AlTaO4 (aluminum tantalum oxide) [I4_1md, #109] / WC (remark: doubtful: it includes the strain energy of another functional's geometry) / structural energy difference relative to the Pbcn form 37.49 meV atom⁻¹
In2O3 (indium oxide) [Pnma, #62] / PBE / structural energy difference relative to the Pbcn form 174.4 meV atom⁻¹
argutite (GeO2), starting from orthorhombic Pnnm / MACE-MPA-0 (machine-learned potential) / structural energy difference relative to the Pbcn form -34.11 meV atom⁻¹
monoclinic ZrO2 [P21/c] / PBEsol / structural energy difference relative to the Pbcn form -75.38 meV atom⁻¹
anatase TiO2 / PBE (remark: doubtful: it includes the strain energy of another functional's geometry) / structural energy difference relative to the Pbcn form -27.51 meV atom⁻¹
MgH2 [Pnma] / PET-OMAD-S (machine-learned potential) / structural energy difference relative to the Pbcn form 62.42 meV atom⁻¹
high-temperature clinoenstatite (MgSiO3) / MACE-MPA-0 (machine-learned potential) / structural energy difference relative to the Pbcn form 1.51 meV atom⁻¹
alpha-W2C [P-3m1, #164] / PBE (remark: doubtful: it includes the strain energy of another functional's geometry) / structural energy difference relative to the Pbcn form 70.67 meV atom⁻¹